First-principles data

r2SCAN + a Boltzmann size-effect model gives fluorite-type AuGa2 (monocrystalline with (001) top facet, current flow along [110], zero surface specularity) (remark: not checked against measurements; its bulk resistivity comes from a calculation that missed its lab check) a square-wire resistivity at 295 K (5 nm wide) of 33.0 μΩ cm, a square-wire resistivity at 295 K (10 nm wide) of 21.2 μΩ cm and a square-wire resistivity at 295 K (20 nm wide) of 15.4 μΩ cm.
r2SCAN + a Boltzmann size-effect model predicts that TiB (Pnma) ((101) top surface, current along [010], single crystal with fully diffuse surfaces) (remark: not checked against measurements; its bulk resistivity comes from a calculation that missed its lab check) has a square-wire resistivity at 295 K (5 nm wide) of 17.5 μΩ cm, a square-wire resistivity at 295 K (10 nm wide) of 13.4 μΩ cm and a square-wire resistivity at 295 K (20 nm wide) of 11.3 μΩ cm.
r2SCAN + a Boltzmann size-effect model gives tetragonal Ta3B2 (P4/mbm, tetragonal) (monocrystalline with (001) top facet, current flow along [100], zero surface specularity) (remark: not checked against measurements; its bulk resistivity comes from a calculation that missed its lab check) a square-wire resistivity at 295 K (5 nm wide) of 58.1 μΩ cm, a square-wire resistivity at 295 K (10 nm wide) of 34.4 μΩ cm and a square-wire resistivity at 295 K (20 nm wide) of 22.3 μΩ cm.
r2SCAN + a Boltzmann size-effect model predicts that C54 TiSi2 (Fddd) ((101) top surface, current in that plane and perpendicular to [10-1], single crystal with fully diffuse surfaces, with a the shortest axis and c the longest) (remark: not checked against measurements; its bulk resistivity comes from a calculation that missed its lab check) has a square-wire resistivity at 295 K (5 nm wide) of 30.6 μΩ cm, a square-wire resistivity at 295 K (10 nm wide) of 20.7 μΩ cm and a square-wire resistivity at 295 K (20 nm wide) of 15.7 μΩ cm.
r2SCAN + a Boltzmann size-effect model predicts that β-WB ((001) surface orientation, in-plane transport direction orthogonal to [100], no grain boundaries, purely diffuse surface scattering) (remark: not checked against measurements; its bulk resistivity comes from a calculation that missed its lab check) has a square-wire resistivity at 295 K (5 nm wide) of 28.0 μΩ cm, a square-wire resistivity at 295 K (10 nm wide) of 19.8 μΩ cm and a square-wire resistivity at 295 K (20 nm wide) of 15.8 μΩ cm.
RPBE + a Boltzmann size-effect model gives tetragonal Mo5Si3 (grain-boundary-free, perfectly rough surfaces (p = 0), orientationally averaged) (remark: not checked against measurements; its bulk resistivity comes from a calculation that missed its lab check) a square-wire resistivity at 295 K (5 nm wide) of 79.8 μΩ cm, a square-wire resistivity at 295 K (10 nm wide) of 63.3 μΩ cm, a square-wire resistivity at 295 K (20 nm wide) of 55.4 μΩ cm and a square-wire resistivity at 295 K (50 nm wide) of 51.0 μΩ cm.
r2SCAN + a Boltzmann size-effect model predicts that tetragonal CaAg2Ge2 (I4/mmm, tetragonal) (monocrystalline with (001) top facet, current flow along [100], zero surface specularity) (remark: not checked against measurements; its bulk resistivity comes from a calculation that missed its lab check) has a square-wire resistivity at 295 K (5 nm wide) of 50.5 μΩ cm, a square-wire resistivity at 295 K (10 nm wide) of 31.9 μΩ cm and a square-wire resistivity at 295 K (20 nm wide) of 22.5 μΩ cm.
r2SCAN + a Boltzmann size-effect model predicts that A15 Mo3Ge (monocrystalline with (001) top facet, current flow along [100], zero surface specularity) (remark: not checked against measurements; its bulk resistivity comes from a calculation that missed its lab check) has a square-wire resistivity at 295 K (5 nm wide) of 34.9 μΩ cm, a square-wire resistivity at 295 K (10 nm wide) of 24.6 μΩ cm and a square-wire resistivity at 295 K (20 nm wide) of 19.6 μΩ cm.
r2SCAN + a Boltzmann size-effect model predicts that C16 CuAl2 (monocrystalline with (101) top facet, current flow along [11-1], zero surface specularity) (remark: not checked against measurements; its bulk resistivity comes from a calculation that missed its lab check) has a square-wire resistivity at 295 K (5 nm wide) of 18.9 μΩ cm, a square-wire resistivity at 295 K (10 nm wide) of 12.4 μΩ cm and a square-wire resistivity at 295 K (20 nm wide) of 8.94 μΩ cm.
RPBE + a Boltzmann size-effect model gives trigonal Pd2In3 (P-3m1, trigonal) (grain-boundary-free, perfectly rough surfaces (p = 0), orientationally averaged) (remark: not checked against measurements; its bulk resistivity comes from a calculation that missed its lab check) a square-wire resistivity at 295 K (5 nm wide) of 45.6 μΩ cm, a square-wire resistivity at 295 K (10 nm wide) of 29.4 μΩ cm, a square-wire resistivity at 295 K (20 nm wide) of 21.2 μΩ cm and a square-wire resistivity at 295 K (50 nm wide) of 16.4 μΩ cm.
r2SCAN + a Boltzmann size-effect model predicts that HfMo2 (Fd-3m) ((001) top surface, current in that plane and perpendicular to [110], single crystal with fully diffuse surfaces) (remark: not checked against measurements; its bulk resistivity comes from a calculation that missed its lab check) has a square-wire resistivity at 295 K (5 nm wide) of 32.4 μΩ cm, a square-wire resistivity at 295 K (10 nm wide) of 22.5 μΩ cm and a square-wire resistivity at 295 K (20 nm wide) of 17.2 μΩ cm.
r2SCAN + a Boltzmann size-effect model gives D022 Al3V (J ⟂ [1-11] within the (110) surface plane, single crystal, diffuse surfaces with p = 0, Strukturbericht D0_22) (remark: not checked against measurements; its bulk resistivity comes from a calculation that missed its lab check) a square-wire resistivity at 295 K (5 nm wide) of 264 μΩ cm, a square-wire resistivity at 295 K (10 nm wide) of 155 μΩ cm and a square-wire resistivity at 295 K (20 nm wide) of 97.4 μΩ cm.